rev-vdW-DF2 gives the dissociation step *Ni(CH₂CHCH₂)₂ → *Ni(CH₂CHCH₂) + *CH₂CHCH₂ on the (110) facet of NiAl terminated by both Al and Ni a Ni–C distance in the transition state, breaking bond of 2.50 Å, a ν‡ (magnitude of the imaginary frequency, fixed slab) of 38 cm^-1, a transition-state net Bader charge of the adsorbate of -1.02 e and a zero-point vibrational energy correction to the forward reaction barrier of 0.01 eV.
rev-vdW-DF2 gives the reaction Ni(cyclo[CCHCHCHCH])(NO)* → Ni(NO)* + cyclo[CCHCHCHCH]* on Ni/Si-terminated NiSi(111) a Ni–C distance in the transition state, breaking bond of 2.64 Å, a ν‡ (magnitude of the imaginary frequency, fixed slab) of 67 cm^-1, a transition-state net Bader charge of the adsorbate of -1.43 e and a zero-point vibrational energy correction to the forward reaction barrier of -0.01 eV.